Simulation summary

Q: What does DFT (PBEsol) give for KHg2GaSe4 (I-4)?
A: The cell volume per atom is 29.9 Å3/atom.

Task: estimate the DFT (PBEsol) result for ordered GeS₀.₄Se₀.₆ (R3̄m).
Answer: lowest optical phonon frequency at Γ (imaginary shown as negative) -86.10 cm^-1

Experiment gives La2O3 (C-form, Ia-3) an optical gap of 5.6 eV (film, onset of strong absorption, UV absorption edge).
Q: What does evGW0@r²SCAN give for hexagonal La₂O₃ (P3̄m1) (sheared by +2.4% between the [0001] and [112̄0] axes)?
A: The calculated lowest direct bandgap is 5.865 eV.

Task: estimate the DFT (PBEsol) result for SrGe₄Se₂S₃ (Immm).
Answer: lowest optical phonon frequency at Γ (imaginary shown as negative) -113.6 cm^-1

Q: What does DFT (PBEsol) give for IrAuCu₂ (R3m) (same cell size and shape as NiAuCu₂)?
A: The density of states within about 0.2 eV of the Fermi energy is 0.596 states/eV per atom and the mean magnitude of the group velocity on the Fermi surface is 4.374 10⁵ m/s.

Task: estimate the PET-OMAD-S (machine-learned potential) result for CuPd (P6̄m2).
Answer: bulk modulus B 174 GPa

Q: What does PBEsol+D3 give for Mg2Cd2S3Se (P3m1)?
A: The directional harmonic mean hole mass ⟨1/mh*⟩⁻¹ is 0.443 m_0.

Q: What does PET-OMat-S (machine-learned potential) give for LaGe₂NbO₈ (I4̄m2)?
A: The lowest optical phonon frequency at Γ (imaginary shown as negative) is 71.35 cm^-1, the mean κ_lat (T = 300 K) is 3.663 W m⁻¹ K⁻¹, the κL (⊥ c, 300 K) is 3.284 W m⁻¹ K⁻¹, the lattice thermal conductivity κL along c at 300 K is 4.422 W m⁻¹ K⁻¹ and the mean phonon thermal conductivity κph at 300 K, excluding phonon-isotope scattering is 3.671 W m⁻¹ K⁻¹.

Task: estimate the MACE-MPA-0 (machine-learned potential) result for BeCuAgGeTe₄ (I4̄).
Answer: G_VRH 15.82 GPa, VRH Young's modulus 42.38 GPa, ω_max(Γ) of the simulation cell 435.8 cm^-1, formation energy referenced to the I4̄2m phases of BeCu₂GeTe₄ and BeAg₂GeTe₄ 5.664 meV atom⁻¹, ν_VRH 0.340 and polycrystalline longitudinal elastic wave velocity vl 3.394 km s⁻¹

Task: estimate the optPBE-vdW result for W₂Mo₄RuIr (Pmmm).
Answer: calculated energy gap 0.00 eV

Task: estimate the r2SCAN meta-GGA result for InAlB₂P₄ (Pm).
Answer: theoretical density 3.482 g/cm3, average nearest-neighbor distance ⟨dNN⟩ 2.104 angstrom, unit-cell parameter a 6.226 angstrom, unit-cell edge length b 3.596 angstrom, c-axis length 6.458 angstrom and cell angle beta (conventional cell) 108.7 °

Task: estimate the DFT (PBEsol) result for Sc₂SiGeO₇ (Cm) (-1.5% (001) biaxial strain).
Answer: E(ε) − E(0) 3.083 meV atom⁻¹ and mean in-plane normal stress in the tension-positive convention -2.808 GPa

Q: What does WC give for CsRb₂Ir₃S₆ (Cm)?
A: The calculated energy gap is 1.16 eV.

Q: What does r2SCAN meta-GGA give for VPt₂ (Cmcm)?
A: The density of states within about 0.2 eV of the Fermi energy is 0.896 states/eV per atom, the direction-averaged ωp is 3.664 eV and the mean ρ0 × λ over crystal directions is 12.80 10⁻¹⁶ Ω m².

Task: estimate the DFT (PBEsol) result for TaV₂Ir₃Rh₃Zn₃ (Imm2).
Answer: formation enthalpy -0.47 eV per atom

Q: What does DFT (PBEsol) give for Cs₄Na₂PAs (P6̄m2)?
A: The formation enthalpy is -0.30 eV per atom.

Q: What does HISS+SOC give for CdI2-type ZrTe₂?
A: The calculated energy gap is 0.00 eV.

Task: estimate the optB88-vdW result for L10 TaIr (remark: without LO-TO splitting).
Answer: top zone-centre optical mode 171 cm^-1

Task: estimate the DFT (PBEsol) result for CeAg₂Cd (Fm3̄m).
Answer: density of states within about 0.2 eV of the Fermi energy 2.375 states/eV per atom, mean magnitude of the group velocity on the Fermi surface 1.549 10⁵ m/s, degree of spin polarisation around EF 54.13 % and max. atomic spin moment ms 0.614 μ_B

Q: What does DFT (PBEsol) give for LiAgGeO₃ (P2₁2₁2₁)?
A: The directional harmonic mean hole mass ⟨1/mh*⟩⁻¹ is 2.340 m_0, the G_VRH is 25.14 GPa, the VRH Young's modulus is 67.70 GPa, the ω_max(Γ) of the simulation cell is 784.5 cm^-1, the ν_VRH is 0.346 and the polycrystalline longitudinal elastic wave velocity vl is 4.511 km s⁻¹.

Task: estimate the DFT (PBEsol) result for Mg₄AlSn (P4/mmm).
Answer: bulk modulus B 42 GPa

Task: estimate the SevenNet-0 (machine-learned potential) result for LaPd2Pt2Ag (Imm2).
Answer: G_VRH 41.07 GPa, VRH Young's modulus 112.1 GPa, ν_VRH 0.365, polycrystalline longitudinal elastic wave velocity vl 3.939 km s⁻¹, polycrystalline shear wave velocity 1.818 km s⁻¹ and θD from the mean sound velocity 228.8 K

Task: estimate the DFT (PBEsol) result for MgZn₂S₂Se (I4̄m2).
Answer: θD from the mean sound velocity 312.5 K

Task: estimate the DFT (PBEsol) result for BaSrCrTaO₆ (F4̄3m) (P = 8 GPa) (remark: not the ground state).
Answer: cell volume per atom 11.9 Å3/atom